{"compound": "Hf3Ca2O8", "space_group": "C2/m", "system": "shear strain of +2.25% between the [100] and [010] directions", "method": "MS0", "energy relative to the unstrained cell [meV/atom]": 0.776, "shear stress [GPa]": 0.810}